{"formula": "Ba3TiS5", "sg": "I4/mcm, No. 140", "case": "Ti self-interstitial", "xc": "r2SCAN+rVV10 with HSE06 band edges", "remark": "further charges may be stable", "(3+/2+) triple donor level above the valence band [eV]": 0.77, "(3+/2+) triple donor level below the conduction band [eV]": 1.44, "(2+/+) double donor level above the valence band [eV]": 1.38, "(2+/+) double donor level below the conduction band [eV]": 0.83}
{"formula": "CaZnGe", "sg": "P-6m2", "case": "(0001) surface, ending in half a plane of Ca over ZnGe", "xc": "r2SCAN meta-GGA", "mean in-plane tensile surface stress [N/m]": -1.1}
{"formula": "Zn2SnSiN4", "sg": "Pmn21", "case": "Li on Zn's site", "xc": "r2SCAN with HSE06 band edges", "remark": "further charges may be stable", "acceptor ionization energy (0/-) [eV]": 0.44, "(0/-) acceptor level below the conduction band [eV]": 2.11}
{"formula": "Ca3Ge2P4", "sg": "P21/c, No. 14", "case": "(010) surface, terminated by Ca2P over P, from the bulk band edges", "xc": "HSE06 hybrid DFT", "electron affinity [eV]": 3.3}
{"formula": "Lu3AlO6", "sg": "Cmc21, No. 36", "case": "vacancy on the O sublattice, 8b position, fractional coordinates 0.16, 0.02, 0.27, optimal growth conditions for forming the defect", "xc": "r2SCAN with HSE06 band edges", "remark": "further charges may be stable", "formation energy at the VBM for charge state +2 [eV]": -6.02, "formation energy at the VBM for charge state +1 [eV]": -2.72, "formation energy at the VBM for charge state 0 [eV]": 1.43}
{"formula": "SnGe", "sg": "P63mc, No. 186", "case": "(10-11) surface, terminated by a half-occupied layer of Sn over Sn and Ge and, on the other side, terminated by a half-occupied layer of Sn over Ge", "xc": "r2SCAN meta-GGA", "mean surface excess energy per unit area [J/m^2]": 0.90, "mean direction-averaged surface stress (tensile positive) [N/m]": 0.9}
{"formula": "AgAlSe2", "sg": "R-3m", "case": "(01-15) surface, ending in half a plane of Ag over Se", "xc": "r2SCAN meta-GGA", "calculated surface band gap [eV]": 1.23}
{"formula": "RbScCr2O8", "sg": "P-3m1, No. 164", "case": "(10-12) surface, terminated by O over O and CrO2", "xc": "r2SCAN meta-GGA", "outward relaxation of surface O atoms relative to the slab center [Å]": -0.22}
{"formula": "Cu2CdSnSe2S2", "sg": "Fmm2, No. 42", "case": "(010) surface, terminated by S over 2 Cu, from the bulk band edges", "xc": "HSE06 hybrid DFT", "electron affinity [eV]": 5.3}
{"formula": "fergusonite lutetium niobate", "sg": "C2/c, No. 15", "case": "substitutional Cl on the O site, at (0.17, 0.29, 0.66), Wyckoff 8f", "xc": "r2SCAN with HSE06 band edges", "remark": "further charges may be stable", "ZPL (h⁺ capture at q = 0) [eV]": 3.86, "Franck–Condon shift for hole capture at charge 0 [eV]": 0.90, "avg. phonon energy (h⁺ capture at q = 0) [meV]": 67, "lower limit on the Huang–Rhys factor for hole capture by a center of charge 0": 13.5, "classical barrier for nonradiative hole capture in charge state 0 [eV]": 2.44, "PL peak position for radiative hole capture by the 0 charge state [eV]": 2.96}
{"formula": "CdSe0.486S0.514", "sg": "F-43m", "case": "random alloy", "xc": "r2SCAN+rVV10", "mean separation between nearest-neighbor cadmium and selenium atoms [Å]": 2.63, "mean separation between nearest-neighbor cadmium and sulfur atoms [Å]": 2.54}
{"formula": "BaZnTe2O7", "sg": "Ama2, No. 40", "case": "substitutional S on the O site, 8c position, (x, y, z) = (0.01, 0.14, 0.69), growth chemical potentials minimizing the defect's E_form", "xc": "r2SCAN with HSE06 band edges", "remark": "further charges may be stable", "formation energy at the VBM for charge state +2 [eV]": 2.03, "formation energy at the VBM for charge state +1 [eV]": 3.78, "formation energy at the VBM for charge state 0 [eV]": 4.86}
{"formula": "Zn3P2S8", "sg": "P-4n2, No. 118", "case": "substitutional As on the S site, 8i site at (0.02, 0.75, 0.86)", "xc": "r2SCAN with HSE06 band edges", "ZPL of the conduction-band-to-defect transition (initial charge state 0) [eV]": 2.01, "lattice relaxation energy for electron capture by the 0 charge state [eV]": 0.57, "mean energy of the phonons coupled to electron capture by a center of charge 0 [meV]": 30, "Huang–Rhys factor S (lower bound, electron capture, q = 0)": 18.8, "classical electron capture barrier ΔEb (initial charge 0) [eV]": 0.91, "Eem (radiative e⁻ capture, initial charge 0) [eV]": 1.44}
{"formula": "rhombohedral YOF", "sg": "R-3m", "case": "interstitial W", "xc": "HSE06 hybrid DFT", "remark": "further charges may be stable", "emission linewidth at 300 K for electron capture by the +3 charge state [eV]": 0.61}
{"formula": "HfSiO4", "sg": "I41/amd", "case": "La on Hf's site next to interstitial H", "xc": "HSE06 hybrid DFT", "total magnetic moment in charge state +2 [Bohr magnetons]": 2, "total magnetic moment in charge state +1 [Bohr magnetons]": 1, "total magnetic moment in charge state 0 [Bohr magnetons]": 0, "total magnetic moment in charge state -2 [Bohr magnetons]": 0}
{"formula": "InAlAs2", "sg": "R3m, No. 160", "case": "(11-20) surface, terminated by InAlAs2 over InAlAs2, from the bulk band edges", "xc": "r2SCAN+rVV10", "electron affinity [eV]": 4.0}
{"formula": "Sr2CaBN3", "sg": "P4/mmm, No. 123", "case": "substitutional Be on the B site, at the allowed chemical potentials that minimize its formation energy", "xc": "r2SCAN with HSE06 band edges", "formation energy at the VBM for charge state 0 [eV]": 0.82, "formation energy at the VBM for charge state -1 [eV]": 0.82}
{"formula": "silver tetrafluoroaurate", "sg": "I4/mcm, No. 140", "case": "(001) surface, terminated by a half-occupied layer of Ag over 2 F", "xc": "r2SCAN meta-GGA", "surface energy per unit area [J/m^2]": 0.5}
{"formula": "MnV4Se8", "sg": "F-43m, No. 216", "case": "(111) surface, terminated by Mn over Se, from the bulk band edges", "xc": "r2SCAN meta-GGA", "ionization potential (IP) [eV]": 5.9}
{"formula": "Sr3SnS4", "sg": "I4/mmm, No. 139", "case": "(101) surface, terminated by a half-occupied layer of SnS over SrS, from the bulk band edges", "xc": "r2SCAN+rVV10", "ionization potential (IP) [eV]": 4.3}
{"formula": "Ba4Hf3TiO12", "sg": "Amm2, No. 38", "case": "(100) surface, terminated by TiO2 over BaO, from the bulk band edges", "xc": "HSE06 hybrid DFT", "electron affinity [eV]": 2.6}
{"formula": "monoclinic hafnium oxide", "sg": "P21/c, No. 14", "case": "substitutional Sc on the Hf site next to a F interstitial", "xc": "HSE06 hybrid DFT", "remark": "Sc_Hf–F_i can rearrange into a lower defect", "total magnetic moment in charge state -2 [Bohr magnetons]": 0}
{"formula": "VW2Al", "sg": "Ama2, No. 40", "case": "(100) surface, terminated by VWAl over W and, on the other side, terminated by W over VWAl", "xc": "r2SCAN meta-GGA", "mean surface excess energy per unit area [J/m^2]": 3.12, "mean direction-averaged surface stress (tensile positive) [N/m]": 0.9}
{"formula": "Rb8Fe2O7", "sg": "P21/c, No. 14", "case": "(010) surface, terminated by Rb over Rb, O, FeO2, Rb, Rb, O, Rb, Rb, FeO2, O, Rb, Rb, Rb, Rb, O, FeO2, Rb and Rb", "xc": "r2SCAN+U", "mean in-plane tensile surface stress [N/m]": 0.6}
{"formula": "ErMoO4Cl", "sg": "C2/m", "case": "O vacancy, site 4i at 0.46 0 0.2, in the growth that favours it most", "xc": "r2SCAN with HSE06 band edges", "remark": "further charges may be stable", "formation energy at the VBM for charge state +2 [eV]": -2.55, "formation energy at the VBM for charge state +1 [eV]": -0.17, "formation energy at the VBM for charge state 0 [eV]": 2.96}
{"formula": "Ag2Cr2TiSe6", "sg": "P-31m, No. 162", "case": "neutral vacancy on the Ag sublattice, Ag-rich conditions", "xc": "r2SCAN meta-GGA", "formation energy without structural relaxation [eV]": 0.04}
{"formula": "Bi2InCrO6", "sg": "P21/c", "case": "(010) surface, ending in O over O and BiO, from the bulk band edges", "xc": "HSE06 hybrid DFT", "ionization potential (IP) [eV]": 6.0}
{"formula": "bismuth indate", "sg": "C2/c, No. 15", "case": "(110) surface, terminated by a half-occupied layer of In over O", "xc": "r2SCAN meta-GGA", "ESS − EV (filled surface states) [eV]": 0.23, "E_CBM − ESS (lowest unoccupied surface state) [eV]": 0.96, "mean in-plane tensile surface stress [N/m]": -0.2}
{"formula": "Pt4B3", "sg": "C2/c, No. 15", "case": "(110) surface, terminated by B over Pt and Pt", "xc": "r2SCAN meta-GGA", "electron work function [eV]": 5.2}
{"formula": "In2TeSe4", "sg": "I4/m, No. 87", "case": "(110) surface, terminated by a half-occupied layer of Te over Se, from the bulk band edges", "xc": "HSE06 hybrid DFT", "electron affinity [eV]": 3.9}
{"formula": "AgMnCl4", "sg": "C2/c", "xc": "r2SCAN+U+rVV10", "E_exfol [meV/Å²]": 13.9, "E_exf per atom [meV atom⁻¹]": 57, "single-layer ionization energy (IE) [eV]": 6.95, "depth of the monolayer conduction band minimum below the vacuum level [eV]": 6.59}
{"formula": "HfZr3Ga2", "sg": "Fmm2, No. 42", "case": "(001) surface, terminated by 2 Zr over Hf", "xc": "r2SCAN meta-GGA", "electron work function [eV]": 3.3}